Calculated properties

Mo3Ni [Pm-3n]
functional: G0W0 from r2SCAN
lifetime of electrons at 2 eV by G0W0: 8.7 fs
inelastic mean free path of electrons at 2 eV by G0W0: 3.6 nm
inelastic mean free path of electrons at 5 eV by G0W0: 0.9 nm
lifetime of holes at 2 eV by G0W0: 4.0 fs
inelastic mean free path of holes at 2 eV by G0W0: 0.7 nm

Pd<sub>4</sub>Au [Immm]
functional: G0W0 from r2SCAN
lifetime of electrons at 2 eV by G0W0: 7.0 fs
inelastic mean free path of electrons at 2 eV by G0W0: 8.4 nm
inelastic mean free path of electrons at 5 eV by G0W0: 2.9 nm
lifetime of holes at 2 eV by G0W0: 1.6 fs
inelastic mean free path of holes at 2 eV by G0W0: 0.5 nm

Zr<sub>2</sub>BS [R-3m]
functional: G0W0 from r2SCAN
lifetime of electrons at 2 eV by G0W0: 9.1 fs
inelastic mean free path of electrons at 2 eV by G0W0: 4.6 nm
inelastic mean free path of electrons at 5 eV by G0W0: 0.9 nm
lifetime of holes at 2 eV by G0W0: 6.9 fs
inelastic mean free path of holes at 2 eV by G0W0: 1.6 nm

Zr<sub>2</sub>CoAl<sub>8</sub> [P4/mmm]
functional: G0W0 from r2SCAN
lifetime of electrons at 2 eV by G0W0: 9.3 fs
inelastic mean free path of electrons at 2 eV by G0W0: 3.7 nm
inelastic mean free path of electrons at 5 eV by G0W0: 1.0 nm
lifetime of holes at 2 eV by G0W0: 8.8 fs
inelastic mean free path of holes at 2 eV by G0W0: 2.6 nm